DFT results

| formula | theory | remark | result |
|---|---|---|---|
| amorphous Zr32Ge5Te63 oxide | r2SCAN+rVV10 | a learned potential made the glass | harmonic heat capacity (100 K) 0.185 J/(g K); harmonic heat capacity (150 K) 0.264 J/(g K); harmonic heat capacity (200 K) 0.322 J/(g K); harmonic heat capacity (250 K) 0.365 J/(g K); harmonic heat capacity (300 K) 0.397 J/(g K); harmonic heat capacity (400 K) 0.439 J/(g K) |
| glassy Ni0.54Ti0.27Mo0.19 | DFT (r2SCAN) | a learned potential made the glass | harmonic heat capacity (500 K) 0.386 J/(g K); harmonic heat capacity (600 K) 0.389 J/(g K) |
| silicon boron oxynitride glass (Si0.79B0.21O1.426N0.313) | r2SCAN+rVV10 | a learned potential made the glass | harmonic heat capacity (100 K) 0.248 J/(g K); harmonic heat capacity (150 K) 0.400 J/(g K); harmonic heat capacity (200 K) 0.532 J/(g K); harmonic heat capacity (250 K) 0.647 J/(g K); harmonic heat capacity (300 K) 0.745 J/(g K); harmonic heat capacity (400 K) 0.899 J/(g K) |
| Al0.58Sr0.22Hf0.2Ox glass | r2SCAN+rVV10 | a learned potential made the glass | harmonic heat capacity (500 K) 0.569 J/(g K); harmonic heat capacity (600 K) 0.593 J/(g K) |